Calculated properties

RbBeF3 (space group P212121), neutral H interstitial, 40-atom cell / DFT (PBEsol) (remark: doubtful: two programs disagree under PBEsol) / max. atomic spin moment m_s 0.793 μB
monoclinic Zr4Mo4SiGe3 (space group Pm, #6) / MACE-MPA-0 (machine-learned potential) / atomic volume 17.4 Å³/atom
rhombohedral elemental bismuth (space group R-3m, #166) / r²SCAN+D4 (remark: doubtful) / near-Fermi-level density of states (DOS, window half-width ≈ 0.4 eV) 0.151 states/eV per atom
MgZrNb2O8 (space group P2), Y substituting for Zr, 1 in 4 / hybrid DFT (HSE06) / calculated largest energy gap near the Fermi level 4.273 eV / calculated highest occupied to lowest unoccupied eigenvalue gap 0.031 eV / M_tot per cell 1 μB / max. atomic spin moment m_s 0.252 μB